First-principles data

With LDA, we obtain for Ti3V2CN4 (R-3m) a formation enthalpy of -1.70 eV atom⁻¹.
With SevenNet-0 (machine-learned potential), we obtain for PbTi<sub>2</sub>ZrS<sub>6</sub> (No. 123) (remark: doubtful: it relaxed to a cell whose proportions differ from the given one's by over 8%) a formation enthalpy of -0.92 eV atom⁻¹.
With PBE, we obtain for Mn<sub>3</sub>AlC (No. 221) (FM) a formation enthalpy of -0.21 eV atom⁻¹.
Calculations on Pb<sub>6</sub>OSe<sub>5</sub> (No. 12) with LDA yield a formation enthalpy of -0.64 eV atom⁻¹.
With PBE, we obtain for ErMnGe<sub>3</sub> (No. 194) a formation enthalpy of -0.32 eV atom⁻¹.
With PET-OMat-S (machine-learned potential), we obtain for Sn3SSeTe (#156) a formation enthalpy of -0.37 eV atom⁻¹.
With PET-MAD-S 1.6 (machine-learned potential), we obtain for CaPb<sub>2</sub>PSb (No. 156) a formation enthalpy of -0.53 eV atom⁻¹.
Calculations on MgGaB<sub>2</sub>C<sub>2</sub> (No. 25) with PBEsol yield a formation enthalpy of 0.22 eV atom⁻¹.
With r2SCAN, we obtain for ordered CoGe<sub>0.5</sub>Si<sub>0.5</sub> (No. 123) (remark: doubtful: it includes the strain energy of another functional's geometry) a formation enthalpy of -0.12 eV atom⁻¹.
Calculations on Zr<sub>2</sub>MoNb<sub>2</sub>N<sub>5</sub> (No. 160) with r2SCAN+rVV10 (remark: doubtful: it includes the strain energy of another functional's geometry) yield a formation enthalpy of -1.37 eV atom⁻¹.
Experimentally, Si3N4 (P31c) has a formation enthalpy of -850.9 kJ/mol (α). Calculations on α-Si<sub>3</sub>N<sub>4</sub> with revPBE+D3(BJ) (remark: doubtful: it includes the strain energy of another functional's geometry) yield a formation enthalpy of -1.17 eV atom⁻¹.
With LDA, we obtain for HgZnS2 (P3m1) (remark: doubtful: it includes the strain energy of another functional's geometry) a formation enthalpy of -0.54 eV atom⁻¹.
Calculations on YInGa2O6 (R3) with PBEsol yield a formation enthalpy of -2.23 eV atom⁻¹.
With rSCAN, we obtain for Ga<sub>3</sub>PAs<sub>2</sub> (No. 44) (remark: doubtful: it includes the strain energy of another functional's geometry) a formation enthalpy of -0.47 eV atom⁻¹.
When NiS (R3m) is measured, the formation enthalpy is -82 kJ/mol (millerite, 298.15 K). With PBE, we obtain for β-NiS a formation enthalpy of -0.37 eV atom⁻¹.
Calculations on ordered Ba<sub>0.5</sub>Sr<sub>0.5</sub>ZrO<sub>3</sub> (No. 25) with LDA yield a formation enthalpy of -3.69 eV atom⁻¹.